{"formula": "ordered In₀.₂₅Al₀.₇₅As", "sg": "P4̄3m", "case": "titanium replacing indium, ordered alloy", "xc": "DD-RSH-CAM", "shortest Ti–As bond length, q = +1 [Å]": 2.47, "Ti displacement from the ideal lattice site, charge state +1 [Å]": 0.02, "shortest Ti–As bond length, q = 0 [Å]": 2.54, "Ti displacement from the ideal lattice site, charge state 0 [Å]": 0.01, "shortest Ti–As bond length, q = -1 [Å]": 2.59, "Ti displacement from the ideal lattice site, charge state -1 [Å]": 0.00}